DFT results

compound & space group & system & experimental value & theory & remark & surface energy [J m⁻²] \\
\hline
FeB-type titanium monosilicide (001) surface & No. 62 & film thickness 5.0 Å & - & DFT (PBE) & doubtful: it includes the strain energy of another functional's geometry & 2.46 \\
Cu3Au-type PtNi3 (111) surface & - & film thickness 6.2 Å & - & MACE-MPA-0 (machine-learned potential) & - & 1.82 \\
HfMoAs4 (010) surface & No. 8 & film thickness 8.4 Å & - & RPBE & doubtful: it includes the strain energy of another functional's geometry & 1.29 \\
ThMn2Ge2 (100) surface & No. 139 & film thickness 4.0 Å & - & SevenNet-l3i5 (machine-learned potential) & - & 1.60 \\
CdO & Fm-3m & (001) surface, 7.1 Å film & CdO (Fm-3m): mean surface energy 0.5 J/m² (rough surface enthalpy from heat of dissolution of powder, heat of solution calorimetry) & DFT (PBEsol) & - & 0.68 \\
ordered Zr0.5Ti0.5Si (010) surface & No. 11 & film thickness 5.5 Å & - & PET-MAD-S 1.6 (machine-learned potential) & - & 1.97 \\
Sn3Se2Te (100) surface & No. 71 & film thickness 8.7 Å & - & r2SCAN meta-GGA & - & 0.15 \\
ZrMoIr2Si2 & Pmn21 & (100) surface, 7.6 Å film & - & DFT (PBEsol) & - & 2.89 \\
TiCd (100) surface & No. 129 & film thickness 5.7 Å & - & r2SCAN meta-GGA & doubtful: it includes the strain energy of another functional's geometry & 1.39 \\
Pt2GeSi & P4mm & (110) surface, 9.8 Å film & - & DFT (PBEsol) & - & 0.79 \\
calcium iodide (001) surface & No. 58 & film thickness 9.1 Å & - & SevenNet-0 (machine-learned potential) & - & 0.20 \\
LiAlO2 & P41212 & (001) surface, 6.3 Å film & - & DFT (PBEsol) & - & 1.67 \\
PtNiGe2 (010) surface & No. 26 & film thickness 17.9 Å & - & DFT (PBE) & doubtful: it includes the strain energy of another functional's geometry & 1.56 \\
ordered Ga0.5Al0.5N (11-20) surface & No. 160 & film thickness 6.3 Å & - & DFT (PBEsol) & - & 2.16 \\
MnP-type PdSi & Pnma & (100) surface, 8.3 Å film & - & DFT (PBEsol) & - & 1.81 \\
Fe2Ni (110) surface & No. 139 & film thickness 3.5 Å & - & PET-OMat-S (machine-learned potential) & - & 2.44 \\